Calculated properties

(0001) face of wurtzite-structure ZnO after hydroxylation, carrying 5.6 OH bridges per nm², surface Zn atom (bonded to 3 O, and to I of the adsorbate; 1.4 Å below the adsorbate-free surface's top heavy atom) beside the adsorbed product of the step O-H* + SnI4 → O-SnI3* + HI, surface coverage 0.92 nm⁻²
functional: r2SCAN ΔSCF on r2SCAN+rVV10 geometries
remark: its lab check passed, but had no case like this; the slab has an unscreened polarization field; the slab's own field lowers the top's lines by roughly 0.2 eV against the substrate's; its calibration, in a metal, may not carry over; the product may have lower forms
Zn 2p3/2 BE (vs. E_vac of the adsorbate-free surface, one-point calibration to experiment): 1024.36 eV

4H-SiC [P63mc], Si on C's site next to interstitial F, on the hexagonal site of C, net spin 0 μB at charge +1 and 1 μB at charge 0, in a metastable form at charge +1
functional: DFT (r2SCAN)
remark: one charge is never the lowest (negative U); such values missed their lab check
Franck–Condon relaxation energy in charge state +1 after a vertical transition from charge state 0: 1.26 eV